DFT results

[r²SCAN] amorphous In-Ga-Zn-O (In:Ga:Zn = 2:3:1), O atom (bonded to 3 Ga; to 3 Ga and 1 Zn without the defect; 2.47 Å from the defect) at an O vacancy holding one H (charge -1; as H on metal; the missing O was bonded to 3 In and 1 Ga; nearest metals Ga at 2.0 Å, In at 2.3 Å, In at 2.3 Å, In at 2.4 Å and Ga at 2.8 Å) (remark: such values missed their lab check; a learned potential made the glass; it may ionize in a larger cell; metals trap two of the electrons, and in HSE06 such forms are almost never as stable as charge +1; includes a lasting rearrangement of the glass): ¹⁷O C_Q = 4.46 MHz, quadrupolar asymmetry parameter η_Q = 0.16
[r²SCAN] amorphous In-Ga-Zn oxide (In:Ga:Zn = 3:1:1), O atom (bonded to 2 In and 1 Ga; 2.90 Å from the defect) at an O vacancy holding two H (charge +2; as one H on metal and a hydroxyl; the missing O was bonded to 2 In and 1 Ga; nearest metals Ga at 1.7 Å, In at 2.3 Å, In at 2.9 Å, In at 3.3 Å and Zn at 3.4 Å) (remark: such values missed their lab check; a learned potential made the glass; includes a lasting rearrangement of the glass): ¹⁷O C_Q = 5.98 MHz, quadrupolar asymmetry parameter η_Q = 0.20
[LAK on r2SCAN geometries] amorphous ternary oxide containing gallium and zinc in a mole ratio of 2 to 1, O atom (bonded to 3 Ga at 1.81 to 2.07 Å), quenched sample no. 8, free of defects (remark: such values missed their lab check; a learned potential made the glass; the sign means little, as η is near 1): ¹⁷O C_Q = -5.15 MHz
[LAK on r2SCAN geometries] a-InGaZnO4 (cooling rate 270 K/ps), O atom (bonded to 2 In and 1 Zn; 3.45 Å from the defect) at an O vacancy with one H 3.5 Å away (charge -1; as H on metal; the missing O was bonded to 1 In and 3 Zn; the metals nearest to the vacant site are In at 1.6 Å, In at 1.8 Å, Zn at 2.0 Å, Zn at 3.6 Å and In at 3.9 Å) (remark: such values missed their lab check; a learned potential made the glass; metals trap two of the electrons, and in HSE06 such forms are almost never as stable as charge +1; includes a lasting rearrangement of the glass): ¹⁷O C_Q = 3.28 MHz
[HSE06 on r2SCAN geometries] amorphous In-Ga-Zn oxide (In:Ga:Zn = 1:3:6), O atom (bonded to 2 Ga and 1 Zn; to 1 Ga and 2 Zn without the defect; 2.42 Å from the defect) at interstitial H (charge -1; as H on metal; nearest metals Zn at 1.6 Å, Zn at 1.7 Å, Zn at 2.9 Å, Zn at 3.1 Å and Zn at 3.2 Å) (remark: such values missed their lab check; a learned potential made the glass; usually not the lowest form at this charge; includes a lasting rearrangement of the glass): ¹⁷O C_Q = 5.08 MHz
[r2SCAN with semicore states] amorphous In-Zn oxide (In:Zn = 2:1), O atom (bonded to 3 In and 1 Zn at 1.91 to 2.33 Å), defect-free, quenched sample 6 (remark: such values missed their lab check; a learned potential made the glass): ¹⁷O C_Q = 2.89 MHz
[LAK on r2SCAN geometries] amorphous ternary oxide containing indium and zinc in a mole ratio of 5 to 1, O atom (bonded to 3 In and 1 Zn; to 2 In and 1 Zn without the defect; 2.69 Å from the defect) at an O vacancy (charge +2; the missing O was bonded to 2 In and 1 Zn; nearest metals Zn at 2.3 Å, In at 2.5 Å, In at 2.9 Å, Zn at 3.2 Å and In at 3.2 Å) (remark: such values missed their lab check; a learned potential made the glass): ¹⁷O C_Q = -3.55 MHz
[r²SCAN] amorphous ternary oxide containing gallium and zinc in a mole ratio of 1 to 1, O atom (bonded to 2 Ga and 1 Zn; 3.78 Å from the defect) at interstitial H (charge +1; as a hydroxyl; nearest metals Zn at 2.3 Å, Zn at 2.4 Å, Zn at 2.4 Å, Zn at 2.6 Å and Ga at 3.6 Å) (remark: such values missed their lab check; a learned potential made the glass): ¹⁷O C_Q = -5.56 MHz, quadrupolar asymmetry parameter η_Q = 0.32